DFT results

- MgO, Na$_{\mathrm{Mg}}$-H$_{\mathrm{i}}$ associate, charge -1, spin 1/2, about C3v symmetry, nucleus: Mg with 6 O at 1.98 to 2.12 Å, 3.53 Å from the atom with the most spin, mean of 3 alike: DFT-HSE06 (remark: this charge is never the stable one; the isotropic part lacks core polarization) ²⁵Mg principal hyperfine coupling constant of smallest magnitude -0.70 MHz, ²⁵Mg A-tensor eigenvalue ranked second by absolute value -0.80 MHz, largest-magnitude ²⁵Mg A-tensor eigenvalue -1.29 MHz
- AlN, Mg$_{\mathrm{Al}}$-Zn$_{\mathrm{Al}}$ associate, charge 0, spin 1, about Cs symmetry, nucleus: Mg with 4 N at 2.00 to 2.06 Å, part of the defect, 2.06 Å from the atom with the most spin: DFT-HSE06 (remark: the isotropic part lacks core polarization) ²⁵Mg principal hyperfine coupling constant of smallest magnitude 1.38 MHz, ²⁵Mg A-tensor eigenvalue ranked second by absolute value 2.90 MHz, largest-magnitude ²⁵Mg A-tensor eigenvalue 2.97 MHz